C_Si at the Ti5Si3(0001)/Si(111) interface, 1.95×10¹⁴ per cm²
functional: r2SCAN
remark: another sort of site lies lower; the contact is strongly strained; a lone dopant may differ; an idealized interface; this method failed its lab check
energy of the substitutional solute deep inside the Si region, relative to the primary interface site: 2.72 eV
E(Si site, 6th atomic layer of Si) − E(main interface site): 2.60 eV
energy for Si-site substitution in the third atomic layer of Si with respect to the main interfacial site: 2.47 eV
energy on the substitutional site in the first atomic layer of Si relative to the main interface site: 2.01 eV
E_rel (Si site, Ti5Si3 atomic layer 2, main interface site = 0): 0.00 eV
interfacial interstitial energy relative to the main interface site: -0.84 eV

Si→As substitution at the CoSi2(110)/Si(110) junction interface, 1.59×10¹⁴ per cm²
functional: r2SCAN
remark: the contact is strongly strained; an idealized interface; this method failed its lab check
energy at the Co site in bulk CoSi2 relative to the main interface site: 0.90 eV

substitutional C on the Si site at the C54-TiSi2(010)/Si(001) interface, 1.35×10¹⁴ per cm²
functional: r2SCAN
remark: another sort of site lies lower; the contact is strongly strained; an idealized interface; this method failed its lab check
interstitial site energy in the bulk-like region of C54-TiSi2 with respect to the main interface site: 1.76 eV
substitutional impurity energy on the Si site in bulk C54-TiSi2, relative to the main interface site: 2.82 eV

N in place of Ge or Si at the interface of NiSi0.5Ge0.5(10-1) on Si0.5Ge0.5(111), 1.88×10¹⁴ per cm²
functional: HSE06
remark: another sort of site lies lower; a nearly equal site gives another shift; an idealized interface; the same calculation in r2SCAN failed its lab check
energy at the Si site in bulk Si0.5Ge0.5 relative to the main interface site: 1.79 eV
energy on the Si site in the third Si0.5Ge0.5 atomic layer relative to the main interface site: 1.53 eV
interfacial interstitial energy relative to the main interface site: -0.77 eV
energy of the Ge-site substitutional defect in the first atomic layer on the NiSi0.5Ge0.5 side, relative to the primary interface site: 0.00 eV
energy at the Ge site in bulk NiSi0.5Ge0.5 relative to the main interface site: 3.31 eV